| Formula | Functional | Remark | Reaction Gibbs energy at 200 °C with all gaseous species at partial pressures of 1 bar [eV] |
|---|---|---|---|
| the reaction 1/2 [RhCl(CO)2]2(g) + 1/6 B2H6(g) → Rh(s) + 1/3 BCl3(g) + 2 CO(g) + 1/2 H2(g) | optB88-vdW//rev-vdW-DF2 | this method missed its lab check, putting depositions too far uphill | -0.37 |